Simulation summary

Calculations on the reaction O-Si(NCO)3* + H2O → O-Si(NCO)2(OH)* + HNCO (co-reactant's ligand exchange; following O-H* + Si(NCO)4 → O-Si(NCO)3* + HNCO; the grafted Si is bonded to one O of the surface) on α-cristobalite SiO2(101) with 4.9 single silanols per nm² (1.63 nm² cell) with r²SCAN+rVV10 (remark: charges from the smooth valence density) yield a Bader charge QB (reacting Si, TS) of 3.22 e and a Bader charge QB (reacting N, TS) of -1.63 e.

With HSE06 (partly with r²SCAN force constants) + T-matrix and Boltzmann transport, we obtain for F in an interstitial position (F_i) in baddeleyite-type hafnium oxide (defects of charge -1 at 1×10²⁰ cm⁻³, no scattering by free electrons or holes, mean over crystal directions) (remark: the same calculation in r2SCAN missed its lab check on dopants that give free carriers; the defect's scattering is probably a little low; the host's anharmonic force constants fit less well than usual) a kL (T = 200 K) of 15.6 W m-1 K-1, a kL (T = 400 K) of 8.19 W m-1 K-1 and a kL (T = 600 K) of 5.76 W m-1 K-1.